First-principles data

Crystal & Space group & System & Method & Result & experiment \\
\hline
monoclinic Hg$_{5}$S$_{2}$Se$_{3}$ & Cm & - & Stillinger-Weber (force field) & elastic Debye temperature 179.1 K & - \\
Pt4PdCu4 & I4/mmm & (100) surface, 8.0 Å film & GGA-PBEsol & surface energy 2.36 J/m² & - \\
tetragonal Pt$_{6}$AgSn & P4/mmm & neutral interstitial N, periodic cell with 32 atoms & GGA-PBEsol & density of states within about 0.4 eV of the Fermi level 0.710 states/eV per atom & - \\
TaS2H & R3m & - & r²SCAN+D3(BJ) & formation energy -1.05 eV per atom & - \\
tetragonal CaScSe$_{2}$ & P4/mmm & - & HSE & density of states within about 0.2 eV of the Fermi level 0.335 states/eV per atom; mean Fermi velocity 6.758 10⁵ m/s & - \\
trigonal InGeGaTe$_{3}$ & P3m1 & - & GGA-PBEsol & density of states within about 0.4 eV of the Fermi level 0.382 states/eV per atom & - \\
monoclinic In$_{2}$S$_{3}$ (indium sulfide) & Cm & ultrathin sheet, 3 monolayers & r²SCAN+D3(BJ) & calculated band gap 1.54 eV & bulk In2S3 (I41/amd): band gap 2.1 eV \\
Mg2Sc3Ag3 & P-1 & - & r²SCAN & density of states within about 0.4 eV of the Fermi level 0.758 states/eV per atom & - \\